Calculated properties

tetragonal Pb4S2SeTe (space group I-4m2, No. 119) / r2SCAN meta-GGA / ΔE_f: -0.60 eV/atom
Na2GeBr2Cl2 (space group Cmmm) / HSE06 hybrid DFT / ΔE_f: -1.37 eV/atom
orthorhombic SrCaMg4Zn2Sn2 (space group Amm2, No. 38) / DFT (PBEsol) / ΔE_f: -0.33 eV/atom
rhombohedral PbRhCl6 (space group R-3m, No. 166) / HSE06 hybrid DFT (remark: doubtful: it includes the strain energy of another functional's geometry) / ΔE_f: -0.78 eV/atom